Compound; Symmetry; System; Method; Tensile surface stress τ averaged over in-plane directions [N/m]
NdCuIn; P-62m; (10-10) slab, Nd termination above Cu; r2SCAN; 0.8
Ti5Al2C3 MAX phase; -; (01-12) slab, a half layer of TiC termination above Al; r2SCAN; 0.3
V3Te4; C2/m; (110) slab, Te termination above V and Te; r2SCAN; 0.1
Ti3VN4; Cmmm; (201) surface, ending in Ti3VN4 over Ti3VN4; r2SCAN; 4.4
Ho5Ge3C; P63/mcm; (10-10) slab, Ge termination above Ho; r2SCAN; 0.3
BaNi2Ga; R-3m; (0001) slab, a half layer of Ba termination above Ni; r2SCAN; 0.6
tiemannite (HgSe); -; (110) slab, HgSe termination above HgSe; r2SCAN+rVV10; 0.4
MgSc5N6; C2/m; (131) slab, MgSc5N6 termination above MgSc5N6; r2SCAN; 3.4
NdRh2Ge2; I4/mmm; (103) slab, Rh termination above Ge; r2SCAN; -0.3
BaSr3Ir; P21; (100) surface, ending in Sr over Ba; r2SCAN+rVV10; 0.4
SrPd5; P6/mmm; (10-11) slab, a half layer of Pd termination above Pd and SrPd2; r2SCAN; 1.1
TiFe2Pt; P4/mmm; (111) slab, TiFe2Pt termination above TiFe2Pt; r2SCAN; 2.5